mitrofanovite Pt3Te4 (R-3m), Pd substituting for Pt (next to 6 Te), 8.33% Pd
functional: BEEF-vdW
DOS near E_F (about ±0.4 eV): 0.353 states/eV per atom

TiCu₃Al₂ (P6₃/mmc), (10-10) slab, 3.5-Å-thick slab
functional: SG4
remark: doubtful: it includes the strain energy of another functional's geometry
surface energy σ: 2.03 J m⁻²

Hf₃GaC (Cmcm)
functional: DFT (LDA)
remark: doubtful: it includes the strain energy of another functional's geometry
formation energy per atom: -0.73 eV atom⁻¹

PdPt₃Au₂Zn₂ (I4mm)
functional: hybrid DFT (HSE06)
remark: doubtful: it includes the strain energy of another functional's geometry
mixing energy relative to Pd₂AuZn and Pt₂AuZn in the P4/mmm structure: 0.755 meV per atom

Ta₅WAl₂C₄ (P-3m1), neutral B interstitial (Bᵢ), 48-atom supercell, referenced to the pure elements
functional: DFT (r2SCAN)
formation enthalpy: 1.86 eV

YNiAl₃ (Pnma), (001) slab, 10.6-Å-thick slab
functional: DFT-PBEsol
calculated E_gap: 0.00 eV

NaInGe2O6 (C2/c)
functional: r²SCAN0
calculated maximum bandgap in the neighbourhood of the Fermi energy: 5.764 eV
calculated E_LUMO − E_HOMO: 5.764 eV

YbPdBi (F-43m), neutral Yb-on-Bi antisite, 24-atom cell, from the pure elements
functional: DFT (r2SCAN)
remark: doubtful
formation enthalpy: 1.12 eV